Computed values

With rev-vdW-DF2, we obtain for the reaction Ti(N(CH3)2)4* → Ti(N(CH3)2)3* + N(CH3)2* on Si-terminated C54-TiSi2(111) precovered with 8.8 Si per nm² (surface cell area 1.82 nm²) (remark: the barrier may be far too high, as the path may not begin at the reactant's lowest pose; the search may have missed a lower arrangement of the layer) a length of the breaking Ti-N bond in the transition state of 3.07 Å, an absolute value of the transition-state imaginary frequency, frozen slab of 95 cm-1, a net Bader charge on the adsorbate in the activated complex of -0.43 e and a ZPVE correction to the forward barrier height of 0.02 eV.